Computed values

Within r²SCAN-D4//rev-vdW-DF2, solid In(C7H13N2)(Me)2 (C7H13N2 has SMILES CN=C(C)C=C(C)[N-]C) (molecular crystal, space group P21212, hypothetical packing copied from the Al analogue) (remark: the same calculation in rev-vdW-DF2 missed its lab check on differences between like compounds; the real compound may be bridged, and far less volatile) is found to have an electronic sublimation energy (no vibrational corrections) of 94.8 kJ/mol, a molar sublimation enthalpy Δ_subH_m(298 K) of 88.2 kJ/mol and a D4 London dispersion contribution to the sublimation energy (no vibrations) of 55.1 kJ/mol.
the sublimation Cu2(C10H21N2)2(s) → Cu2(C10H21N2)2(g) (C10H21N2 has SMILES CCC(C)N=C(C)[N-]C(C)CC) (molecular crystal in C2/c with Z = 2 in the primitive cell, ordered approximant of a disordered structure) was studied in rev-vdW-DF2 (remark: this method missed its lab check on differences between like compounds; the crystal's structure is less sure, from a coarse mesh; this functional's sublimation energies depend on the pseudopotentials), where its electronic sublimation energy (no vibrational corrections) equals 137.6 kJ/mol, its molar sublimation enthalpy Δ_subH_m(298 K) equals 136.9 kJ/mol, its intermolecular cohesive energy (molecules fixed in their crystal conformation) equals 151.9 kJ/mol and its energy change on relaxing an isolated molecule from its crystal geometry equals -14.4 kJ/mol.
solid Zr(C14H20OSi2)Br2 (C14H20OSi2 has SMILES C[Si](C)(O[Si](C)(C)[c-]1cccc1)[c-]1cccc1) (molecular crystal, space group P21/c, 4 formula units per primitive cell) was studied in rev-vdW-DF2 (remark: this method missed its lab check on differences between like compounds; this functional's sublimation energies depend on the pseudopotentials), where its electronic sublimation energy (no vibrational corrections) equals 142.8 kJ/mol, its subl. enthalpy (298 K, ΔE<sub>static</sub> − 2RT approximation) equals 137.8 kJ/mol, its intermolecular cohesive energy (molecules fixed in their crystal conformation) equals 146.9 kJ/mol and its energy change on relaxing an isolated molecule from its crystal geometry equals -4.1 kJ/mol.
Within r²SCAN-D4//rev-vdW-DF2, solid Zn(Et)2 (molecular crystal, space group I41md, Z = 2 in the primitive cell) (remark: the same calculation in rev-vdW-DF2 missed its lab check on differences between like compounds) is found to have an electronic sublimation energy (no vibrational corrections) of 72.2 kJ/mol, a molar sublimation enthalpy Δ_subH_m(298 K) of 67.8 kJ/mol and a D4 London dispersion contribution to the sublimation energy (no vibrations) of 32.4 kJ/mol.
solid Ti(C6H10NO2)2(OtBu)2 (C6H10NO2 has SMILES CC([O-])=CC(=O)N(C)C) (molecular crystal, space group C2/c, Z = 2 in the primitive cell) was studied in r²SCAN-D4//rev-vdW-DF2 (remark: the same calculation in rev-vdW-DF2 missed its lab check on differences between like compounds), where its electronic sublimation energy (no vibrational corrections) equals 140.0 kJ/mol, its subl. enthalpy (298 K, ΔE<sub>static</sub> − 2RT approximation) equals 135.1 kJ/mol and its D4 London dispersion contribution to the sublimation energy (no vibrations) equals 87.2 kJ/mol.
solid C13H36Si4 (SMILES C[Si](C)(C)C([Si](C)(C)C)([Si](C)(C)C)[Si](C)(C)C) (molecular crystal, space group P213, 4 formula units per primitive cell) was studied in r²SCAN-D4//rev-vdW-DF2 (remark: the same calculation in rev-vdW-DF2 missed its lab check on differences between like compounds), where its electronic sublimation energy (no vibrational corrections) equals 95.7 kJ/mol, its molar sublimation enthalpy Δ_subH_m(298 K) equals 90.9 kJ/mol and its D4 London dispersion contribution to the sublimation energy (no vibrations) equals 67.9 kJ/mol.
Within PBE0-D4//rev-vdW-DF2, solid Hf(C5H4tBu)2Cl2 (molecular crystal, space group P21, 2 formula units per primitive cell, hypothetical packing copied from the Ti analogue) (remark: the same calculation in rev-vdW-DF2 missed its lab check on differences between like compounds) is found to have an electronic sublimation energy (no vibrational corrections) of 119.4 kJ/mol, a subl. enthalpy (298 K, ΔE<sub>static</sub> − 2RT approximation) of 114.4 kJ/mol and a D4 London dispersion contribution to the sublimation energy (no vibrations) of 117.9 kJ/mol.
Within PBE0-D4//rev-vdW-DF2, solid In(acac)(Me)2 (molecular crystal, space group P-1, Z = 2 in the primitive cell) (remark: the same calculation in rev-vdW-DF2 missed its lab check on differences between like compounds) is found to have an electronic sublimation energy (no vibrational corrections) of 92.3 kJ/mol, a molar sublimation enthalpy Δ_subH_m(298 K) of 86.0 kJ/mol and a D4 London dispersion contribution to the sublimation energy (no vibrations) of 84.6 kJ/mol.
Within r²SCAN-D4//rev-vdW-DF2, the sublimation Ti2(C6H12O2)2(dmae)4(s) → Ti2(C6H12O2)2(dmae)4(g) (C6H12O2 has SMILES CC(C)([O-])C(C)(C)[O-]) (molecular solid, space group: P-1, formula units per primitive cell: 1) (remark: the same calculation in rev-vdW-DF2 missed its lab check on differences between like compounds) is found to have an electronic sublimation energy (no vibrational corrections) of 157.0 kJ/mol, a subl. enthalpy (298 K, ΔE<sub>static</sub> − 2RT approximation) of 152.0 kJ/mol and a D4 London dispersion contribution to the sublimation energy (no vibrations) of 113.2 kJ/mol.
Within r²SCAN+rVV10//rev-vdW-DF2, the sublimation Ga2(C6H14NO)2(tBu)4(s) → Ga2(C6H14NO)2(tBu)4(g) (C6H14NO has SMILES CC(C)(C)NCC[O-]) (molecular crystal, space group P21/c, Z = 2 in the primitive cell) (remark: the same calculation in rev-vdW-DF2 missed its lab check on differences between like compounds) is found to have an electronic sublimation energy (no vibrational corrections) of 167.8 kJ/mol and a subl. enthalpy (298 K, ΔE<sub>static</sub> − 2RT approximation) of 162.8 kJ/mol.
the sublimation Cu2(C10H19N2)2(s) → Cu2(C10H19N2)2(g) (C10H19N2 has SMILES CC(C)(C)N=C1CCC(C)(C)[N-]1) (molecular crystal, space group P21/c, Z = 2 in the primitive cell) was studied in PBE0-D4//rev-vdW-DF2 (remark: the same calculation in rev-vdW-DF2 missed its lab check on differences between like compounds), where its electronic sublimation energy (no vibrational corrections) equals 135.1 kJ/mol, its molar sublimation enthalpy Δ_subH_m(298 K) equals 132.1 kJ/mol and its D4 London dispersion contribution to the sublimation energy (no vibrations) equals 152.4 kJ/mol.
solid Mo(C11H19N2)2(NtBu)2 (C11H19N2 has SMILES CC(C)(C)c1cc(C(C)(C)C)[n-]n1) (molecular crystal, space group P21/c, Z = 4 in the primitive cell) was studied in r²SCAN+rVV10//rev-vdW-DF2 (remark: the same calculation in rev-vdW-DF2 missed its lab check on differences between like compounds), where its electronic sublimation energy (no vibrational corrections) equals 154.0 kJ/mol and its subl. enthalpy (298 K, ΔE<sub>static</sub> − 2RT approximation) equals 149.1 kJ/mol.
solid C6H18Ge2S (SMILES [CH3][Ge]([CH3])([CH3])[S][Ge]([CH3])([CH3])[CH3]) (molecular crystal, space group C2/c, 2 formula units per primitive cell, hypothetical packing copied from the Si analogue) was studied in r²SCAN-D4//rev-vdW-DF2 (remark: the same calculation in rev-vdW-DF2 missed its lab check on differences between like compounds), where its electronic sublimation energy (no vibrational corrections) equals 72.0 kJ/mol, its molar sublimation enthalpy Δ_subH_m(298 K) equals 67.3 kJ/mol and its D4 London dispersion contribution to the sublimation energy (no vibrations) equals 48.5 kJ/mol.
solid Pb(C6H12NS2)2 (C6H12NS2 has SMILES CCN(C(=S)[S-])C(C)C) (molecular crystal, space group C2/c, Z = 2 in the primitive cell) was studied in rev-vdW-DF2 (remark: this method missed its lab check on differences between like compounds; this functional's sublimation energies depend on the pseudopotentials), where its electronic sublimation energy (no vibrational corrections) equals 174.6 kJ/mol, its subl. enthalpy (298 K, ΔE<sub>static</sub> − 2RT approximation) equals 169.6 kJ/mol, its intermolecular cohesive energy (molecules fixed in their crystal conformation) equals 187.1 kJ/mol and its energy change on relaxing an isolated molecule from its crystal geometry equals -12.5 kJ/mol.
Within r²SCAN+rVV10//rev-vdW-DF2, solid Ga2(tmeda)(Me)6 (molecular crystal, space group P21/c, Z = 2 in the primitive cell) (remark: the same calculation in rev-vdW-DF2 missed its lab check on differences between like compounds) is found to have an electronic sublimation energy (no vibrational corrections) of 126.8 kJ/mol and a molar sublimation enthalpy Δ_subH_m(298 K) of 120.5 kJ/mol.
the sublimation Ga2(C8H14BO)2(tBu)4(s) → Ga2(C8H14BO)2(tBu)4(g) (C8H14BO has SMILES [O-]B1C2CCCC1CCC2) (molecular crystal, space group P1, 1 formula unit per primitive cell) was studied in rev-vdW-DF2 (remark: this method missed its lab check on differences between like compounds; this functional's sublimation energies depend on the pseudopotentials), where its electronic sublimation energy (no vibrational corrections) equals 186.0 kJ/mol, its subl. enthalpy (298 K, ΔE<sub>static</sub> − 2RT approximation) equals 181.0 kJ/mol, its intermolecular cohesive energy (molecules fixed in their crystal conformation) equals 192.4 kJ/mol and its energy change on relaxing an isolated molecule from its crystal geometry equals -6.5 kJ/mol.
solid Al2(C12H18N2O2)(Me)4 (C12H18N2O2 has SMILES CC([O-])=CC(C)=NCCN=C(C)C=C(C)[O-]) (molecular solid, space group: P-1, formula units per primitive cell: 1) was studied in r²SCAN-D4//rev-vdW-DF2 (remark: the same calculation in rev-vdW-DF2 missed its lab check on differences between like compounds), where its electronic sublimation energy (no vibrational corrections) equals 150.4 kJ/mol, its molar sublimation enthalpy Δ_subH_m(298 K) equals 145.3 kJ/mol and its D4 London dispersion contribution to the sublimation energy (no vibrations) equals 89.4 kJ/mol.
Within r²SCAN-D4//rev-vdW-DF2, the sublimation Zn2(S2CNEt2)2(Et)2(s) → Zn2(S2CNEt2)2(Et)2(g) (molecular crystal, space group P21/c, 2 formula units per primitive cell) (remark: the same calculation in rev-vdW-DF2 missed its lab check on differences between like compounds) is found to have an electronic sublimation energy (no vibrational corrections) of 153.5 kJ/mol, a molar sublimation enthalpy Δ_subH_m(298 K) of 150.6 kJ/mol and a D4 London dispersion contribution to the sublimation energy (no vibrations) of 92.1 kJ/mol.
solid Si8H8O12 (SMILES O1[SiH]2O[SiH]3O[SiH]4O[SiH]1O[SiH]1O[SiH](O2)O[SiH](O3)O[SiH](O4)O1) (molecular solid, space group: R-3, formula units per primitive cell: 1) was studied in PBE0-D4//rev-vdW-DF2 (remark: the same calculation in rev-vdW-DF2 missed its lab check on differences between like compounds), where its electronic sublimation energy (no vibrational corrections) equals 145.8 kJ/mol, its molar sublimation enthalpy Δ_subH_m(298 K) equals 140.4 kJ/mol and its D4 London dispersion contribution to the sublimation energy (no vibrations) equals 162.9 kJ/mol.
Within PBE0-D4//rev-vdW-DF2, solid Lu(C2H12B2N)3(thf) (C2H12B2N has SMILES [BH3-][N+]([BH3-])(C)C) (molecular crystal, space group P21/c, 4 formula units per primitive cell) (remark: the same calculation in rev-vdW-DF2 missed its lab check on differences between like compounds) is found to have an electronic sublimation energy (no vibrational corrections) of 127.5 kJ/mol, a subl. enthalpy (298 K, ΔE<sub>static</sub> − 2RT approximation) of 122.5 kJ/mol and a D4 London dispersion contribution to the sublimation energy (no vibrations) of 131.5 kJ/mol.
solid In(OtBu)3(C2H7N) (C2H7N has SMILES CNC) (disordered molecular solid treated as ordered, P21/c symmetry, primitive cell of 4 formula units, packing assumed from the corresponding gallium compound) was studied in rev-vdW-DF2 (remark: this method missed its lab check on differences between like compounds; the real compound may be bridged, and far less volatile; this functional's sublimation energies depend on the pseudopotentials), where its electronic sublimation energy (no vibrational corrections) equals 127.5 kJ/mol, its subl. enthalpy (298 K, ΔE<sub>static</sub> − 2RT approximation) equals 122.5 kJ/mol, its intermolecular cohesive energy (molecules fixed in their crystal conformation) equals 148.2 kJ/mol and its energy change on relaxing an isolated molecule from its crystal geometry equals -20.7 kJ/mol.
solid W(C6H6)2 (molecular crystal, space group Pa-3, 4 formula units per primitive cell, hypothetical packing copied from the Cr analogue) was studied in r²SCAN-D4//rev-vdW-DF2 (remark: the same calculation in rev-vdW-DF2 missed its lab check on differences between like compounds; the crystal wasn't fully relaxed), where its electronic sublimation energy (no vibrational corrections) equals 92.9 kJ/mol, its molar sublimation enthalpy Δ_subH_m(298 K) equals 87.9 kJ/mol and its D4 London dispersion contribution to the sublimation energy (no vibrations) equals 59.7 kJ/mol.
Within r²SCAN+rVV10//rev-vdW-DF2, solid Ti(C5H5)(C3H3N2)Cl2 (C3H3N2 has SMILES c1cn[n-]c1) (molecular crystal, orthorhombic, Pbca, Z = 8) (remark: the same calculation in rev-vdW-DF2 missed its lab check on differences between like compounds) is found to have an electronic sublimation energy (no vibrational corrections) of 112.4 kJ/mol and a subl. enthalpy (298 K, ΔE<sub>static</sub> − 2RT approximation) of 107.4 kJ/mol.
solid Al(C7H19Si2)2(C5H11Si) (C7H19Si2 has SMILES C[Si](C)(C)[CH-][Si](C)(C)C, C5H11Si has SMILES [CH-]=C[Si](C)(C)C) (molecular crystal, space group P-1, Z = 2 in the primitive cell) was studied in PBE0-D4//rev-vdW-DF2 (remark: the same calculation in rev-vdW-DF2 missed its lab check on differences between like compounds), where its electronic sublimation energy (no vibrational corrections) equals 116.6 kJ/mol, its subl. enthalpy (298 K, ΔE<sub>static</sub> − 2RT approximation) equals 111.7 kJ/mol and its D4 London dispersion contribution to the sublimation energy (no vibrations) equals 144.9 kJ/mol.
the sublimation Al2(NHtBu)2(NMe2)4(s) → Al2(NHtBu)2(NMe2)4(g) (molecular crystal, space group P21/c, Z = 2 in the primitive cell) was studied in r²SCAN+rVV10//rev-vdW-DF2 (remark: the same calculation in rev-vdW-DF2 missed its lab check on differences between like compounds), where its electronic sublimation energy (no vibrational corrections) equals 141.4 kJ/mol and its subl. enthalpy (298 K, ΔE<sub>static</sub> − 2RT approximation) equals 136.4 kJ/mol.
Within r²SCAN+rVV10//rev-vdW-DF2, solid Sn(StBu)4 (molecular crystal, space group P-421c, Z = 2 in the primitive cell) (remark: the same calculation in rev-vdW-DF2 missed its lab check on differences between like compounds) is found to have an electronic sublimation energy (no vibrational corrections) of 136.8 kJ/mol and a molar sublimation enthalpy Δ_subH_m(298 K) of 133.3 kJ/mol.
solid Ga(C5H6ClO2)3 (C5H6ClO2 has SMILES CC(=O)C(Cl)=C(C)[O-]) (molecular crystal, sp. gr. C2/c, Z(primitive) = 2, assumed isotypic with the Al analogue) was studied in rev-vdW-DF2 (remark: this method missed its lab check on differences between like compounds; this functional's sublimation energies depend on the pseudopotentials), where its electronic sublimation energy (no vibrational corrections) equals 151.3 kJ/mol, its subl. enthalpy (298 K, ΔE<sub>static</sub> − 2RT approximation) equals 146.4 kJ/mol, its intermolecular cohesive energy (molecules fixed in their crystal conformation) equals 156.3 kJ/mol and its energy change on relaxing an isolated molecule from its crystal geometry equals -4.9 kJ/mol.
solid Ir(cod)(C5H5) (molecular crystal, sp. gr. P21/c, Z(primitive) = 4, assumed isotypic with the Co analogue) was studied in rev-vdW-DF2 (remark: this method missed its lab check on differences between like compounds; this functional's sublimation energies depend on the pseudopotentials), where its electronic sublimation energy (no vibrational corrections) equals 105.6 kJ/mol, its subl. enthalpy (298 K, ΔE<sub>static</sub> − 2RT approximation) equals 100.7 kJ/mol, its intermolecular cohesive energy (molecules fixed in their crystal conformation) equals 106.8 kJ/mol and its energy change on relaxing an isolated molecule from its crystal geometry equals -1.2 kJ/mol.
the sublimation 1/2 La2(C4H14NSi2)6(s) → LaC12H42N3Si6(g) (C4H14NSi2 has SMILES C[SiH](C)[N-][SiH](C)C) (molecular crystal, space group P-1, Z = 2 in the primitive cell) was studied in r²SCAN+rVV10//rev-vdW-DF2 (remark: the same calculation in rev-vdW-DF2 missed its lab check on differences between like compounds), where its electronic sublimation energy (no vibrational corrections) equals 176.6 kJ/mol and its molar sublimation enthalpy Δ_subH_m(298 K) equals 169.8 kJ/mol.
Within PBE0-D4//rev-vdW-DF2, solid Os(C6H8)(C6H6) (C6H8 has SMILES C1=CCCC=C1) (molecular crystal, space group P212121, 4 formula units per primitive cell, hypothetical packing copied from the Ru analogue) (remark: the same calculation in rev-vdW-DF2 missed its lab check on differences between like compounds) is found to have an electronic sublimation energy (no vibrational corrections) of 92.9 kJ/mol, a subl. enthalpy (298 K, ΔE<sub>static</sub> − 2RT approximation) of 88.0 kJ/mol and a D4 London dispersion contribution to the sublimation energy (no vibrations) of 102.6 kJ/mol.
Within PBE0-D4//rev-vdW-DF2, solid Al(CH2SiMe3)3 (CH2SiMe3 has SMILES C[Si](C)(C)[CH2-]) (molecular crystal, sp. gr. P-1, Z(primitive) = 2, assumed isotypic with the In analogue) (remark: the same calculation in rev-vdW-DF2 missed its lab check on differences between like compounds) is found to have an electronic sublimation energy (no vibrational corrections) of 114.7 kJ/mol, a subl. enthalpy (298 K, ΔE<sub>static</sub> − 2RT approximation) of 109.7 kJ/mol and a D4 London dispersion contribution to the sublimation energy (no vibrations) of 136.0 kJ/mol.
the sublimation 1/2 Ti2(OiPr)4Cl4(s) → TiC6Cl2H14O2(g) (molecular crystal, space group P21/c, Z = 2 in the primitive cell) was studied in PBE0-D4//rev-vdW-DF2 (remark: the same calculation in rev-vdW-DF2 missed its lab check on differences between like compounds), where its electronic sublimation energy (no vibrational corrections) equals 91.9 kJ/mol and its molar sublimation enthalpy Δ_subH_m(298 K) equals 86.7 kJ/mol.